Q: What does ωB97M-V/C-PCM//B3LYP-D4 give for the reaction of the SiO2 model cluster Si(OSiH3)F2-OSiH3 with OH⁻ and N(CH3)4⁺ in water that breaks the Si–O bond (microsolvated by 3 additional H2O, c(preassociated etchant) = 1 mol/L, associative path) (remark: this method missed its lab check; the change with temperature is unreliable)?
A: The log10 of the Eyring rate per bond in s⁻¹ (80 °C, 1 mol/L of preassociated etchant) is 3.6.

Q: What does LAK ΔSCF on r2SCAN geometries give for a Zn atom (with a share of the trapped electrons; neighbours O at 1.90, 1.94 and 1.97 Å; nearest metal Zn at 3.04 Å; 2.55 Å from the defect) at an O vacancy (charge 0; the missing O was bonded to 3 In and 1 Zn; nearest metals In at 2.0 Å, In at 2.4 Å, Zn at 2.6 Å, In at 2.8 Å and Zn at 3.4 Å) in amorphous In-Zn oxide (In:Zn = 1:1) (remark: not checked against measurements; a learned potential made the glass)?
A: The core-level Zn 2p binding-energy shift (relative to its element's mean in the defect-free film) is 0.45 eV.

Task: estimate the a collision-limit estimate on ωB97M-V//PBE0-D3(BJ) result for the gas-phase reaction SnBr2 → SnBr + Br (remark: not checked against measurements; spin-orbit coupling is treated only roughly).
Answer: log10 of an upper bound on the high-pressure rate constant in s⁻¹ (200 °C) -18.6, log10 of an upper bound on the high-pressure rate constant in s⁻¹ (300 °C) -12.6 and log10 of an upper bound on the high-pressure rate constant in s⁻¹ (400 °C) -8.4

Task: estimate the r2SCAN result for H interstitial in amorphous In-Ga-O (In:Ga = 3:1) (q = -1, d(H–In) = 1.82 Å, 1.86 Å, d_min(H···O) = 2.49 Å) (remark: a learned potential made the glass; this method's wavenumbers just missed their lab check).
Answer: highest harmonic wavenumber of H 1768 cm-1 and Bader charge of H -0.42 e

Task: estimate the HSE06-D3(BJ)//r2SCAN+rVV10 result for the etch step (*Ge)SiF3 → *GeF + SiF2(g) (SiF2 leaving; once the site has reacted with 2 F2) on F-terminated Si0.5Ge0.5(100)-(2×1) surface with one F per dimer atom (Si site, starting bonds (Å): F 1.56, F 1.59, F 1.59, Ge 2.36, cell 1.22 nm²) (remark: r2SCAN+rVV10 missed its lab check on barriers; a lower path may exist; one random arrangement of the alloy; other bonds change too; the products lie above the transition state; the saddle covers only part of the step; the saddle may be that of another motion).
Answer: activation barrier 2.71 eV and overall barrier (largest rise from any state to a later one, desorption included) 3.36 eV

Task: estimate the r2SCAN+rVV10 result for tricarbonyl(cycloheptatriene)molybdenum adsorbed on a full inhibitor layer of ethanol (bound by EtOH → C2H5O* + ½ H2; 5.9 per nm²), less one molecule per cell, on clean Mo(110) (surface cell area 1.54 nm²) (remark: it binds more strongly between the inhibitors; the reference layer relaxed to a lower form).
Answer: shortest distance from the molecule's O to an inhibitor's H 2.54 Å, height of the precursor's Mo above the undisturbed layer's top heavy atom 3.3 Å and net Bader charge of the adsorbed molecule -0.33 e

Q: What does ωB97M-V/SMD//B3LYP-D4 give for aqueous-phase hydrolysis by H2O of the Si–N bond of the SiO_xN_y model cluster Si(NHSiH3)(OSiH3)(OH)-NHSiH3 (associative mechanism in pure water, 3 extra explicit H2O, alternative to the lowest-energy path found) (remark: this method missed its lab check; ωB97M-V's Si-N barriers are far below those from measured etch rates)?
A: The Gibbs energy barrier at 25 °C (largest rise from the reactants or any minimum reached first) is 86.7 kJ/mol.

Task: estimate the r2SCAN+rVV10 result for the band of the N-H stretch of hydrogen-bonded NH bonded to two Si (one mode per cell) on amorphous Si3N4 with 4.3 F and 4.3 NH per nm² (1.2 nm² surface cell) (remark: such values missed their lab check in r2SCAN+rVV10; one small patch, and a learned potential made the glass).
Answer: harmonic wavenumber 3507 cm-1 and harmonic wavenumber with D in place of H 2563 cm-1

Q: What does r2SCAN+rVV10 give for the reaction Sr-O + H2O → Sr-OH + H-O of one molecule with one Sr-O bond in SrTiO3 (amorphous) (one Sr–O bond (2.63 Å, chosen for a low saddle-point energy), Sr under attack 7-fold coordinated by O, leaving O shared by 1 Ti and 3 Sr at 90°, 118° and 145° to the bond) (remark: a learned potential made the glass; other bonds change too; the attacked bond doesn't fully break)?
A: The zero-point correction to the transition-state energy (relative to the free gas and the empty glass) is 0.00 eV and the zero-point correction to the reaction energy (from the free gas and the empty glass) is 0.08 eV.

Q: What does scalar-relativistic r2SCAN give for a free pair of neutral zinc and tin atoms (state: lowest found, energy reference: free atoms) (remark: not checked against measurements)?
A: The interaction energy (2.2 Å apart) is -0.278 eV and the interaction energy (2.4 Å apart) is -0.757 eV.

Q: What does HSE06 on r2SCAN geometries give for a Ga atom (bonded to 5 O at 1.85 to 2.03 Å) in amorphous 1:3:2 indium-gallium-zinc oxide (quenched, defect-free, sample ID 7) (remark: such values missed their lab check; a learned potential made the glass)?
A: The quadrupole coupling C_Q of ⁷¹Ga is 5.4 MHz.

Task: estimate the r2SCAN on HSE06 geometries result for Al on Hf's site in monoclinic HfO2 (space group P21/c) (charge +1, spin 1, about C1 symmetry, nucleus: O with 3 Hf at 2.14 to 2.20 Å, 2.6 Å from the atom with the most spin) (remark: a lower, rearranged state exists).
Answer: quadrupole coupling eQVzz/h of ¹⁷O -10.6 MHz and net spin on the atom (in its Voronoi cell) 0.669 electrons

Task: estimate the ωB97M-V//r2SCAN+rVV10 result for AlHMe2 adsorbed on α-cristobalite SiO2(101) with 4.9 single silanols per nm² (non-dissociative adsorption, θ = 0.61 nm⁻²) (remark: the same calculation in r2SCAN+rVV10 missed its lab check; counts from the monomer, though the vapour can be largely dimers).
Answer: adsorption energy (negative if bound) -1.25 eV

Q: What does ωB97M-V//ωB97X-D3(BJ) give for the gas-phase reaction Si(CH3)3(N(CH3)2) + Si(O)(OSiH3)3 → Si(CH2)(CH3)2(N(CH3)2) + Si(OH)(OSiH3)3 (second reactant: a molecular model of a non-bridging oxygen, which is an Si-O radical; surface modeled: silica) (remark: not checked against measurements)?
A: The activation enthalpy at 298 K (from separated reactants, doublet path) is -27.9 kJ/mol.

Task: estimate the RPBE//rev-vdW-DF2 result for the elementary step CuO(acac)* → CuO* + acac* over the Cu(111) slab (acac: acetylacetonate) (remark: this method puts whole depositions too far uphill).
Answer: reaction energy (each species adsorbed separately) 0.81 eV

Task: estimate the r2SCAN+rVV10 result for the reaction Ru(EtCp)2 → C14H17Ru* + H* (by C-H scission, on the surface's metal atoms; Ru(EtCp)2 = bis(ethylcyclopentadienyl)ruthenium) at a full inhibitor layer of 3-hexyne (bound by hexyne → C6H9* + ½ H2; 2.8 per nm²), less one molecule per cell, on clean TiN(100) surface (surface cell area 1.78 nm²) (remark: not checked against measurements).
Answer: reaction energy (from the separated reactants to the adsorbed products) -0.01 eV